Simulation summary

The band of the bend of SiH bonded to three Si (mixed with the bend of H bonded to Ge and Si; 2 modes per cell) at the reacting site after the step GeH3* → GeH* + H2(g) (at two bonded surface atoms (Si-GeH3 and Si-H)) on H-terminated Si(110) (apart from the reaction site) (cell area 1.3 nm²) was studied in DFT-PBEsol (remark: the product may have lower forms), where its intensity-weighted band centre (harmonic) equals 580 cm-1.